Computed values

crystal; space group; system; method; remark; ionization potential [eV]
NaMg2InSe4; I-42m; (100)-oriented surface, 9.4 Å thick layer; BEEF-vdW; -; 5.6
CuInSTe; Cc; (010)-oriented surface, 12.4 Å thick layer; DFT-HSE06; -; 5.5
Rb2RhF6; P-3m1; (11-20)-oriented surface, 5.9 Å thick layer; DFT-r2SCAN; -; 6.0
NaAcTe2; -; slab model of the (11-20) surface, roughly 9 Å in thickness, corresponding to a {110} face of the cubic parent; DFT-PBEsol; -; 4.5
Ca2MnBr6; C2/m; free-standing 2D crystal, 2L; optPBE-vdW; -; 6.4
Rb2CdZn2O4; C2/m; (110)-oriented surface, 9.8 Å thick layer; DFT-HSE06; -; 4.8
Tl2RuCl2Br4; C2/m; (110) surface, 11.3 Å film; DFT-HSE06; doubtful: this k-mesh is coarse for a metal; 6.8
GaS2; P-1; sheet, 3 layers; r2SCAN+D3(BJ); -; 5.3
CaZrP2; R3m; (11-20) surface, 3.8 Å film; r2SCAN+SOC; -; 4.6
Fr2Se3; Cmc21; (110)-oriented surface, 19.5 Å thick layer; DFT-PBEsol; -; 3.7
hexagonal K3Bi; P63/mmc; (0001)-oriented surface, 5.4 Å thick layer; r2SCAN+SOC; -; 2.1
ordered Sc0.75Al0.25N; Pmmn; (001)-oriented surface, 12.3 Å thick layer; HSE03; -; 3.6
CaO2; -; (001) film, about 14 Å thick, with Ba for the outermost Ca; HLE16; -; 2.9
ordered Na0.5Li0.5O; P63/mmc; (11-20)-oriented surface, 6.6 Å thick layer; r2SCAN+D4; -; 3.9
AlNbC2; R-3m; (11-20)-oriented surface, 6.2 Å thick layer; DFT-r2SCAN; -; 4.3
LaSF; P-6m2; (11-20)-oriented surface, 4.1 Å thick layer; DFT-r2SCAN; -; 7.0